Relaxed structures from a DFT study of W on Hf's site near the interface of amorphous HfO2 on monolayer WSe2

They can include metastable forms and reference structures, such as a clean host or a free molecule. Learned potentials proposed many of the starting structures, and made any amorphous part.

A periodic cell (H16Hf99O208Se64W33, charge -1, net moment 1 μB), relaxed in HSE06+D3(BJ):
420
Lattice="13.1978 11.4296 0 -13.1978 11.4296 0 0 0 20.1295" pbc="T T T"
Se -4.555 6.403 1.546
Se 6.97 14.946 1.541
Se -4.564 17.832 1.545
Se -2.883 3.514 1.566
Se 0.379 3.518 1.602
Se 3.643 3.494 1.624
Se -1.246 6.376 1.587
Se 2.011 6.386 1.617
Se 5.275 6.377 1.58
Se 0.381 9.239 1.607
Se -9.561 9.284 1.614
Se -6.197 9.267 1.572
Se -2.892 9.251 1.58
Se 3.633 9.271 1.621
Se 6.989 9.264 1.575
Se 10.3 9.255 1.581
Se -11.19 12.089 1.632
Se -7.891 12.117 1.615
Se -4.545 12.094 1.557
Se -1.251 12.096 1.597
Se 2.006 12.088 1.625
Se 5.304 12.118 1.601
Se 8.652 12.099 1.557
Se 11.946 12.103 1.604
Se -6.232 14.946 1.55
Se -2.882 14.943 1.56
Se 0.381 14.945 1.59
Se 3.644 14.924 1.609
Se -1.254 17.812 1.571
Se 2.01 17.821 1.599
Se 5.281 17.813 1.564
Se 0.379 20.677 1.601
W -6.218 5.432 3.173
W -2.912 5.426 3.206
W 3.65 5.414 3.248
W -7.88 8.315 3.195
W -4.557 8.301 3.211
W -1.269 8.278 3.244
W 5.315 8.31 3.206
W 8.636 8.302 3.209
W -6.199 11.166 3.222
W -2.911 11.152 3.237
W 6.992 11.168 3.216
W 10.283 11.155 3.237
W -7.868 14.025 3.248
W -4.554 14.007 3.194
W -1.269 14 3.247
W 5.329 14.025 3.236
W 8.638 14.01 3.197
W 3.648 16.845 3.227
W -6.219 16.863 3.183
W -2.913 16.858 3.199
W 0.362 16.855 3.238
W -1.27 19.709 3.237
W -1.273 2.572 3.256
W 2.006 2.559 3.28
W 0.364 5.423 3.258
W 2.021 8.291 3.272
W -12.829 11.137 3.281
W 0.371 11.136 3.277
W -9.53 11.155 3.283
W 3.668 11.154 3.271
W 2.011 13.991 3.271
W 2.021 19.723 3.26
Se -4.578 6.377 4.832
Se 5.333 6.392 4.824
Se -6.176 14.979 4.841
Se 7.008 14.982 4.841
Se -4.572 17.811 4.834
Se 5.326 17.821 4.801
Se -2.941 3.538 4.876
Se 0.356 3.531 4.922
Se 3.662 3.52 4.908
Se -1.295 6.374 4.901
Se 2.006 6.375 4.903
Se -9.505 9.229 4.906
Se -6.218 9.246 4.857
Se -2.923 9.241 4.889
Se 0.364 9.226 4.923
Se 3.693 9.238 4.911
Se 10.273 9.241 4.885
Se 6.98 9.253 4.857
Se -11.182 12.087 4.942
Se -7.833 12.124 4.905
Se -4.558 12.122 4.876
Se -1.282 12.103 4.913
Se 2.021 12.091 4.934
Se 5.355 12.123 4.891
Se 8.63 12.121 4.875
Se 11.91 12.101 4.918
Se -2.933 14.969 4.869
Se 0.359 14.966 4.908
Se 3.671 14.955 4.9
Se -1.291 17.803 4.889
Se 2.005 17.803 4.883
Se 0.365 20.651 4.918
H -7.438 6.724 7.001
H 5.849 6.685 7.063
H 2.839 5.704 7.194
H 2.761 17.131 7.226
H -4.707 7.055 7.293
O -7.735 14.869 7.263
H -4.694 18.528 7.34
O 5.57 14.797 7.359
H 0.387 0.379 7.547
H 0.374 11.78 7.551
O 3.555 6.104 7.698
O 0.15 10.848 7.695
O 3.497 17.545 7.687
O 0.154 22.308 7.694
O 0.957 2.087 7.773
O -2.198 2.508 7.809
O -7.099 6.374 7.831
O 0.957 13.522 7.774
O -2.202 13.945 7.829
O 6.158 6.331 7.904
O -4.785 7.741 7.965
O 8.398 7.791 8
Hf -7.238 13.166 8.105
O -10.396 9.397 8.207
O 2.84 9.373 8.207
O -9.171 12.396 8.283
O 4.087 12.377 8.404
O 8.074 12.679 8.418
O -5.236 12.799 8.449
Hf 6.009 13.123 8.366
O -0.096 5.042 8.47
O 1.048 7.671 8.546
O -0.128 16.508 8.485
Hf -0.505 3.164 8.618
Hf -0.492 14.625 8.612
O 1.019 19.131 8.553
Hf 5.011 4.724 8.722
Hf 5.014 16.16 8.688
O 6.12 10.964 8.775
O -1.257 8.611 8.905
O -7.164 11.139 8.932
O -1.275 20.12 8.931
O -2.523 6.359 8.999
O -2.537 17.894 9.043
O 3.184 3.802 9.114
Hf 2.987 7.507 9.137
Hf 0.662 9.645 9.105
Hf -10.796 13.337 9.09
Hf 2.402 13.321 9.101
O 3.168 15.224 9.096
Hf 2.965 18.954 9.129
Hf 0.644 21.108 9.111
Hf -3.185 8.22 9.307
O -8.232 8.521 9.335
Hf 4.133 10.44 9.275
Hf -9.132 10.49 9.287
Hf 9.941 13.376 9.322
Hf -3.215 19.774 9.33
Hf -6.384 7.534 9.434
O 4.98 8.473 9.378
Hf -3.256 13.479 9.362
Hf 6.844 7.52 9.503
Hf -0.463 6.679 9.551
O 8.769 15.091 9.602
O -4.428 15.193 9.608
Hf -0.486 18.159 9.569
O 9.849 11.217 9.739
O -3.321 11.266 9.722
O -7.375 14.354 9.702
O -5.056 9.215 9.832
O -11.09 11.417 9.835
O 2.1 11.386 9.802
O 5.756 14.523 9.83
O 8.044 9.254 9.892
Hf -5.378 11.242 9.866
W 7.747 11.329 9.857
O 6.465 17.071 10.12
O -1.399 1.337 10.216
O 0.867 2.942 10.229
O 4.048 5.988 10.236
O 0.852 14.369 10.22
O -6.718 16.934 10.196
O 4.017 17.416 10.226
O -1.868 3.652 10.328
O -1.434 12.791 10.287
O -1.906 15.093 10.313
Hf -3.29 5.147 10.562
O 1.636 6.247 10.603
O 2.251 9.034 10.629
Hf -3.287 16.652 10.58
O 1.617 17.687 10.595
O 2.236 20.478 10.633
O -4.374 7.036 10.714
O -4.419 18.515 10.71
O -0.153 10.574 10.907
O -0.166 22.011 10.937
Hf 2.396 4.365 10.998
Hf 7.348 14.584 11.049
Hf -5.894 14.766 11.029
Hf 2.407 15.814 10.972
O 8.513 12.808 11.134
O -4.827 12.899 11.083
O -9.988 13.591 11.117
O 3.189 13.558 11.118
O -0.077 8.012 11.193
O -2.702 9.001 11.205
O -0.089 19.452 11.217
O -8.875 10.767 11.339
O 4.339 10.754 11.325
Hf -2.038 11.118 11.34
Hf 11.131 11.148 11.327
O -2.713 20.43 11.254
O -1.66 6.087 11.367
O -1.652 17.512 11.405
O 6.377 7.846 11.609
O -6.797 7.879 11.555
O -6.104 10.51 11.677
O 7.103 10.503 11.718
Hf -0.546 2.663 11.787
Hf 1.68 10.992 11.811
Hf -0.546 14.077 11.799
Hf 5.228 6.069 11.903
Hf -11.545 10.97 11.852
Hf 5.262 17.492 11.851
Hf -4.73 8.752 12.048
O -4.322 4.289 12.093
Hf 1.714 7.733 12.13
Hf 8.451 8.828 12.07
O -4.358 15.815 12.107
Hf 1.722 19.16 12.137
O -6.917 13.339 12.294
O 0.896 4.24 12.385
O 3.767 4.684 12.413
Hf -8.818 12.708 12.413
Hf 4.413 12.7 12.392
O 6.333 13.319 12.393
O 0.895 15.659 12.366
O 3.792 16.107 12.381
O 3.808 7.798 12.478
O -6.863 15.876 12.533
O 6.377 15.873 12.463
O 3.832 19.239 12.451
Hf -1.5 7.643 12.646
Hf -7.901 9.366 12.586
Hf 5.282 9.368 12.612
O 0.761 12.667 12.641
O 0.751 1.244 12.666
O -1.925 12.665 12.748
O 11.258 12.716 12.671
Hf -1.503 19.083 12.683
O -3.813 10.674 12.88
O 9.401 10.653 12.947
Hf -5.559 11.959 13.114
O 1.359 9.497 13.162
Hf 7.669 11.917 13.164
O 1.376 20.894 13.185
O -1.39 3.705 13.344
O -10.262 11.597 13.332
O 2.956 11.601 13.303
O -1.431 15.134 13.316
O -3.444 8.053 13.497
O 0.447 7.068 13.59
O -7.591 11.292 13.609
O 5.59 11.272 13.627
O 0.448 18.459 13.574
O -3.456 19.515 13.57
O -6.017 8.936 13.684
O 7.143 8.954 13.725
O -1.275 9.508 13.67
O -4.626 13.694 13.769
O 8.597 13.663 13.813
O -1.225 20.888 13.766
Hf 7.863 15.642 13.897
Hf -5.34 15.663 13.931
O -9.505 13.889 13.992
O 3.714 13.89 13.967
O 5.283 17.736 14.03
Hf 0.044 5.031 14.136
O -5.181 6.207 14.085
O -1.747 6.184 14.14
O 5.233 6.302 14.075
Hf 0.01 16.451 14.092
O -5.219 17.653 14.144
Hf -2.633 2.385 14.236
O -1.774 17.623 14.164
Hf -2.661 13.823 14.252
Hf 4.29 4.342 14.43
Hf 1.895 12.971 14.434
Hf 4.312 15.784 14.393
Hf -11.328 12.955 14.461
O 2.699 5.575 14.622
O -8.339 8.99 14.612
O 4.799 8.991 14.642
O 2.749 17.03 14.595
Hf -2.944 10.021 14.767
Hf 10.297 9.961 14.815
O 0.672 14.525 14.81
O 0.688 3.119 14.859
Hf 0.354 9.421 15.043
O -3.591 4.247 15.144
Hf -6.525 7.53 15.053
Hf 6.621 7.547 15.088
O -5.507 11.374 15.102
O -6.949 15.287 15.075
O 6.262 15.298 15.063
Hf 0.392 20.773 15.136
Hf -3.428 6.48 15.152
O 7.667 11.412 15.157
O 10.446 12.01 15.18
O -3.586 15.687 15.15
Hf -3.452 17.923 15.191
Hf 3.561 18.724 15.24
Hf 3.496 7.279 15.258
O -2.979 12.076 15.294
O 1.248 11.247 15.425
O -11.976 11.246 15.452
Hf -7.554 10.736 15.551
Hf 5.613 10.751 15.57
O 2.04 8.57 15.775
O 2.216 20.097 15.775
O -3.008 8.343 15.929
O -1.251 10.322 16.012
O -2.966 19.726 16.034
O -1.705 2.602 16.113
O -1.703 14.016 16.108
O -0.05 16.574 16.106
O -0.054 5.179 16.166
O -1.229 21.622 16.174
O -5.219 6.862 16.422
O -7.951 7.1 16.394
O 5.182 7.099 16.417
O 2.292 2.071 16.483
O 4.238 3.968 16.541
O 7.939 6.932 16.464
O 2.283 13.515 16.458
O 4.237 15.401 16.512
O -6.504 9.368 16.594
O 6.623 9.378 16.64
O -7.112 12.567 16.648
O 6.051 12.571 16.689
O -0.033 19.297 16.666
O -9.159 11.079 16.81
O 4.004 11.094 16.819
Hf 0.233 3.215 16.914
O -0.324 8.016 16.858
Hf -4.881 12.2 16.932
O -5.06 14.277 16.876
O 8.115 14.287 16.91
Hf 0.235 14.644 16.876
O 9.561 10.628 17.038
Hf 8.244 12.207 17.011
O -2.997 5.821 17.092
O 2.94 6.59 17.087
Hf -1.802 12 17.133
Hf 11.411 11.996 17.081
Hf -6.997 14.794 17.062
Hf 6.186 14.831 17.063
O -3.079 17.255 17.143
O 3.016 18.015 17.068
O -3.566 10.598 17.156
Hf -3.116 3.71 17.257
Hf -3.096 15.155 17.287
Hf -11.25 11.569 17.403
Hf 1.936 11.594 17.396
O 0.078 1.178 17.591
O 0.082 12.616 17.587
Hf 1.66 8.003 17.835
Hf -2.372 8.9 17.785
Hf -0.752 17.612 17.819
Hf 1.761 19.431 17.816
Hf -0.833 6.112 17.916
O 9.952 13.078 17.95
Hf -2.592 20.41 17.902
O -3.226 13.108 17.999
O -6.745 16.562 18.018
O 6.476 16.568 18.03
Hf 3.214 3.095 18.084
Hf 3.206 14.566 18.064
O -1.284 15.575 18.128
O -1.308 4.089 18.175
Hf 4.705 6.456 18.225
Hf 4.778 17.903 18.216
Hf -4.999 6.439 18.301
O 1.392 9.956 18.293
O 1.416 15.21 18.341
Hf -5.07 17.829 18.316
O 1.399 21.365 18.285
O 1.422 3.747 18.38
Hf -8.104 11.92 18.418
Hf 5.048 11.952 18.443
Hf -6.097 9.428 18.542
O -5.87 11.477 18.536
O -4.313 8.376 18.595
Hf 6.962 9.404 18.602
O 7.281 11.455 18.598
O 8.795 8.391 18.694
O -1.439 10.538 18.696
O -7.967 13.995 18.657
O 5.212 14.022 18.66
O 11.578 10.623 18.774
O -10.072 12.543 18.788
O 3.095 12.583 18.782
O -1.83 18.923 18.843
O -4.184 4.581 18.937
O 0.79 6.612 18.889
O -1.94 7.397 18.935
O -6.702 7.489 18.905
O 6.413 7.46 18.935
H -0.493 10.415 18.884
O 0.832 18.052 18.858
O 3.67 19.502 18.947
O 3.576 8.055 18.952
O -4.224 15.984 18.954
H -0.698 21.906 19.028
O 3.641 16.406 19.133
O 3.617 4.948 19.153
H 2.697 5.252 19.25
H -9.023 8.9 19.162
H 4.053 8.889 19.184
O -7.909 10.089 19.174
O 5.185 10.104 19.198
H 2.729 16.736 19.224
H -4.745 15.397 19.511
H 8.469 15.441 19.488

A periodic cell (H16Hf99O208Se64W33, charge -2), relaxed in HSE06+D3(BJ):
420
Lattice="13.1978 11.4296 0 -13.1978 11.4296 0 0 0 20.1295" pbc="T T T"
Se -4.56 6.41 1.542
Se 6.963 14.951 1.537
Se -2.888 3.519 1.561
Se 0.374 3.524 1.601
Se 3.638 3.5 1.625
Se -1.249 6.383 1.584
Se 2.007 6.391 1.616
Se 5.271 6.381 1.584
Se 0.377 9.245 1.608
Se -9.568 9.288 1.609
Se -6.201 9.272 1.569
Se -2.897 9.258 1.579
Se 3.627 9.272 1.622
Se 6.985 9.265 1.581
Se 10.296 9.259 1.585
Se -11.196 12.094 1.631
Se -7.895 12.123 1.615
Se -4.55 12.101 1.56
Se -1.256 12.103 1.601
Se 1.998 12.093 1.627
Se 5.298 12.123 1.6
Se 8.648 12.103 1.557
Se 11.942 12.109 1.605
Se -2.886 14.948 1.566
Se 3.636 14.929 1.608
Se -6.236 14.952 1.554
Se 0.376 14.95 1.595
Se -4.567 17.836 1.552
Se -1.259 17.817 1.577
Se 2.003 17.827 1.599
Se 5.276 17.819 1.56
Se 0.373 20.682 1.603
W -6.224 5.437 3.169
W -2.918 5.434 3.2
W -7.885 8.321 3.191
W -4.563 8.306 3.21
W -1.275 8.283 3.244
W 5.309 8.314 3.209
W 8.633 8.306 3.215
W -6.204 11.169 3.222
W -2.916 11.156 3.24
W 6.986 11.173 3.215
W 10.279 11.16 3.238
W -4.56 14.013 3.199
W 5.324 14.03 3.235
W 8.63 14.017 3.193
W -6.224 16.868 3.187
W -2.917 16.862 3.206
W 0.359 16.861 3.243
W 3.642 16.851 3.225
W -1.274 19.715 3.243
W -1.278 2.578 3.255
W 2.001 2.564 3.28
W 0.36 5.429 3.256
W 3.642 5.42 3.25
W 2.015 8.294 3.273
W -12.833 11.143 3.282
W 0.365 11.14 3.28
W -9.536 11.159 3.28
W 3.661 11.157 3.269
W -7.874 14.03 3.25
W -1.274 14.005 3.253
W 2.007 13.996 3.275
W 2.016 19.728 3.26
Se -4.583 6.381 4.828
Se 5.325 6.397 4.827
Se -6.184 14.984 4.846
Se 6.999 14.989 4.843
Se -4.577 17.815 4.839
Se 5.32 17.827 4.793
Se -2.949 3.548 4.867
Se 0.351 3.536 4.921
Se 3.656 3.525 4.909
Se -1.3 6.378 4.899
Se 2 6.38 4.907
Se -9.509 9.234 4.904
Se -6.224 9.249 4.855
Se -2.929 9.244 4.889
Se 0.359 9.228 4.925
Se 3.686 9.243 4.912
Se 10.269 9.249 4.89
Se 6.974 9.26 4.86
Se -11.186 12.093 4.943
Se -7.839 12.127 4.904
Se -4.564 12.125 4.878
Se -1.287 12.106 4.918
Se 2.018 12.094 4.936
Se 5.347 12.126 4.888
Se 8.625 12.129 4.871
Se 11.906 12.109 4.919
Se -2.938 14.973 4.876
Se 0.357 14.97 4.913
Se 3.67 14.962 4.902
Se -1.293 17.809 4.895
Se 2.005 17.81 4.888
Se 0.363 20.658 4.922
H -7.484 6.711 6.983
H 5.824 6.642 7.059
H 2.762 5.582 7.329
H -4.695 7.039 7.287
O -7.752 14.831 7.259
H 2.739 17.051 7.305
H -4.718 18.485 7.317
O 5.603 14.723 7.412
H 0.367 0.366 7.598
H 0.358 11.741 7.579
O -2.121 2.641 7.675
O 3.524 6.055 7.679
O 0.117 10.813 7.72
O 3.487 17.506 7.704
O 0.123 22.299 7.748
O 0.958 2.087 7.776
O -7.109 6.364 7.799
O 0.966 13.499 7.787
O -2.202 13.936 7.836
O 6.131 6.284 7.899
O -4.773 7.728 7.954
O 8.369 7.757 7.966
Hf -7.247 13.133 8.108
O -10.392 9.384 8.206
O 2.828 9.353 8.197
O 0.027 5.1 8.345
O -9.187 12.366 8.301
O 8.054 12.541 8.334
O 4.088 12.334 8.43
O -5.242 12.791 8.446
Hf 6.022 13.06 8.48
O -0.113 16.478 8.482
Hf -0.464 3.258 8.601
O 1.038 7.666 8.554
Hf -0.486 14.595 8.627
O 1.004 19.119 8.559
Hf 4.99 4.685 8.722
Hf 5.055 16.129 8.697
O -1.259 8.565 8.925
O 6.099 10.93 8.947
O -7.161 11.109 8.915
O -1.3 20.058 8.884
O -2.517 6.305 8.951
Hf 9.922 13.271 8.99
O -2.547 17.854 9.007
O 3.155 3.797 9.088
Hf 2.98 7.479 9.116
Hf 0.659 9.62 9.137
Hf -10.81 13.324 9.1
Hf 2.413 13.296 9.116
O 3.214 15.187 9.127
Hf 2.948 18.953 9.119
Hf 0.535 21.075 9.175
Hf -3.179 8.165 9.322
O 4.953 8.425 9.347
O -8.244 8.499 9.324
Hf 4.108 10.398 9.316
Hf -9.152 10.475 9.3
O 9.894 11.118 9.334
Hf -3.246 19.742 9.288
Hf -6.398 7.55 9.402
Hf -3.254 13.482 9.377
Hf 6.819 7.477 9.5
Hf -0.451 6.635 9.551
O 8.897 14.97 9.57
O -4.437 15.188 9.61
Hf -0.506 18.128 9.555
O -3.315 11.292 9.733
O -7.389 14.324 9.699
O -5.037 9.204 9.819
O 2.081 11.365 9.802
O 7.984 9.197 9.852
Hf -5.373 11.231 9.858
W 7.86 11.253 9.896
O -11.103 11.439 9.927
O 5.847 14.521 9.883
O 6.479 17.101 10.067
O -1.639 1.504 10.166
O 0.871 2.897 10.235
O 4.039 5.964 10.239
O 0.879 14.372 10.229
O -6.731 16.89 10.203
O 4.019 17.384 10.246
O -1.574 3.957 10.326
O -1.405 12.799 10.28
O -1.904 15.093 10.321
Hf -3.243 5.12 10.542
O 1.628 6.233 10.595
O 2.29 9.019 10.621
Hf -3.303 16.656 10.573
O 1.621 17.689 10.611
O 2.21 20.495 10.616
O -4.351 7.012 10.715
O -4.424 18.487 10.66
O -0.139 10.576 10.936
O -0.365 22.119 10.903
Hf 2.399 4.339 11.009
Hf 7.491 14.388 11.042
Hf -5.915 14.764 11.029
Hf 2.432 15.829 10.975
O 8.8 12.645 11.087
O -4.839 12.9 11.081
O 3.201 13.485 11.133
O -9.958 13.663 11.117
O -0.05 8.022 11.182
O -2.702 9.03 11.206
Hf 10.729 11.248 11.229
O -0.1 19.501 11.165
O -2.736 20.459 11.204
O -8.757 10.755 11.312
Hf -2.025 11.123 11.347
O -1.744 6.223 11.368
O 4.29 10.738 11.376
O -1.655 17.535 11.38
O -6.796 7.864 11.538
O 6.333 7.846 11.589
O -6.062 10.496 11.677
O 7.042 10.543 11.729
Hf -0.616 2.706 11.758
Hf 1.712 11.007 11.825
Hf -0.527 14.081 11.802
Hf 5.324 17.431 11.82
Hf 5.221 6.064 11.906
Hf -11.797 11.023 11.861
Hf -4.712 8.75 12.037
Hf 8.462 8.977 11.975
O -4.219 4.17 12.072
Hf 1.725 7.726 12.121
O -4.371 15.808 12.104
Hf 1.723 19.197 12.123
O -6.93 13.326 12.292
O 0.889 4.267 12.378
O 3.753 4.695 12.429
Hf -8.836 12.661 12.367
Hf 4.432 12.689 12.429
O 6.397 13.23 12.371
O 0.917 15.655 12.37
O 6.481 15.823 12.363
O 3.854 16.045 12.375
O 3.801 7.783 12.514
O -6.879 15.864 12.549
O 3.806 19.254 12.484
Hf -7.892 9.349 12.573
Hf 5.273 9.354 12.637
O 11.216 12.774 12.638
O 0.687 1.312 12.706
Hf -1.475 7.692 12.659
O -1.915 12.679 12.745
O 0.775 12.671 12.657
Hf -1.518 19.118 12.654
O -3.799 10.69 12.893
O 9.392 10.688 13.025
Hf -5.56 11.962 13.103
O 1.376 9.503 13.161
O -10.332 11.607 13.233
O 1.31 20.912 13.182
O 2.964 11.606 13.345
Hf 7.648 11.852 13.273
O -1.423 15.143 13.311
O -1.381 3.724 13.367
O -3.427 8.077 13.506
O 0.441 18.445 13.519
O 0.469 7.09 13.602
O -7.595 11.275 13.609
O -3.449 19.558 13.559
O -6.003 8.924 13.67
O 7.125 8.983 13.716
O -1.264 9.56 13.672
O 5.57 11.271 13.687
O 8.574 13.625 13.817
O -4.62 13.692 13.772
Hf 7.875 15.63 13.85
O -1.211 20.849 13.822
Hf -5.333 15.664 13.928
O -5.153 6.195 14.037
O -9.483 13.86 13.988
O 3.73 13.886 13.992
O 5.318 17.703 13.984
Hf 0.065 5.038 14.138
O -1.722 6.206 14.139
O 5.24 6.294 14.076
Hf 0.008 16.467 14.075
O -1.779 17.641 14.136
O -5.215 17.653 14.141
Hf -2.636 2.374 14.221
Hf -2.656 13.83 14.249
Hf 4.307 4.318 14.418
Hf -11.315 12.969 14.443
Hf 4.305 15.788 14.403
Hf 1.901 12.976 14.451
O 2.708 5.546 14.639
O -8.314 8.975 14.611
O 2.756 17.039 14.57
O 4.791 8.98 14.668
Hf 10.321 9.941 14.829
Hf -2.945 10.031 14.77
O 0.684 14.539 14.815
O 0.719 3.142 14.871
Hf -6.508 7.508 15.018
Hf 0.37 9.433 15.041
O 6.272 15.287 15.035
O -3.593 4.238 15.131
Hf -3.411 6.477 15.132
Hf 6.625 7.551 15.065
O -5.498 11.367 15.097
O -6.936 15.277 15.078
O -3.574 15.694 15.142
O 7.643 11.389 15.238
O 10.479 12.002 15.181
Hf -3.447 17.945 15.168
Hf 3.574 18.739 15.198
Hf 0.398 20.787 15.154
Hf 3.496 7.258 15.256
O -2.973 12.087 15.302
O -11.961 11.26 15.445
O 1.253 11.254 15.447
Hf -7.535 10.728 15.544
Hf 5.58 10.73 15.622
O 2.043 8.564 15.779
O 2.235 20.101 15.752
O -2.999 8.34 15.926
O -1.244 10.32 16.026
O -1.693 2.602 16.112
O -1.695 14.023 16.107
O -0.057 16.585 16.093
O -2.955 19.723 16.058
O -0.049 5.188 16.176
O -1.217 21.617 16.218
O -7.938 7.066 16.349
O -5.209 6.845 16.39
O 5.189 7.084 16.408
O 2.307 2.073 16.482
O 4.254 3.964 16.542
O 7.942 6.962 16.453
O 2.29 13.52 16.474
O 4.242 15.411 16.516
O -6.491 9.354 16.587
O -7.096 12.566 16.644
O 6.6 9.372 16.685
O 6.036 12.571 16.727
O -0.005 19.288 16.655
O -9.144 11.079 16.801
Hf 0.243 3.221 16.912
O -0.322 8.022 16.871
O 3.988 11.092 16.865
Hf -4.869 12.202 16.923
O -5.046 14.28 16.873
O 8.118 14.281 16.921
Hf 0.236 14.66 16.871
Hf 6.187 14.82 17.045
O 3.03 18.019 17.036
O -2.99 5.819 17.079
O 2.943 6.586 17.093
O 9.566 10.642 17.062
Hf -1.796 12.006 17.136
Hf 11.418 12.005 17.084
Hf 8.242 12.205 17.067
Hf -6.986 14.792 17.061
O -3.094 17.263 17.136
Hf -3.107 3.709 17.243
O -3.557 10.597 17.151
Hf -3.091 15.166 17.278
Hf -11.24 11.577 17.394
Hf 1.929 11.605 17.423
O 0.09 1.181 17.593
O 0.083 12.632 17.602
Hf 1.665 8.004 17.836
Hf -2.349 8.9 17.771
Hf -0.738 17.627 17.811
Hf 1.785 19.428 17.799
Hf -0.828 6.109 17.921
Hf -2.594 20.426 17.921
O -3.218 13.112 18
O 9.961 13.087 17.963
O -6.728 16.564 18.009
O 6.488 16.56 18.008
Hf 3.226 3.091 18.08
Hf 3.207 14.58 18.073
O -1.28 15.593 18.122
O -1.304 4.09 18.177
Hf 4.715 6.452 18.216
Hf 4.792 17.894 18.18
Hf -4.987 6.435 18.272
O 1.396 9.957 18.308
O 1.418 15.229 18.337
Hf -5.058 17.834 18.294
O 1.418 21.361 18.262
O 1.434 3.745 18.383
Hf -8.091 11.915 18.409
Hf -6.082 9.422 18.527
O -5.857 11.471 18.528
Hf 5.043 11.967 18.483
O -4.305 8.366 18.578
Hf 6.95 9.398 18.638
O 7.278 11.459 18.646
O 8.795 8.395 18.708
O -1.438 10.544 18.705
O -7.954 13.989 18.658
O 5.213 14.042 18.668
O 11.574 10.639 18.799
O -10.058 12.539 18.786
O 3.089 12.603 18.807
O 0.851 18.056 18.849
O -1.814 18.933 18.841
O -4.175 4.585 18.929
O 0.796 6.614 18.893
O -1.939 7.397 18.933
O -6.695 7.481 18.878
O 6.415 7.453 18.944
O 3.584 8.054 18.948
H -0.494 10.42 18.896
O 3.692 19.495 18.926
O -4.214 15.991 18.953
H -0.702 21.923 19.048
H -8.999 8.892 19.145
O 3.643 16.424 19.129
O 3.632 4.944 19.153
H 2.711 5.247 19.244
H 4.055 8.887 19.189
O -7.895 10.085 19.17
O 5.177 10.111 19.229
H 2.734 16.762 19.218
H -4.742 15.404 19.502
H 8.467 15.445 19.467
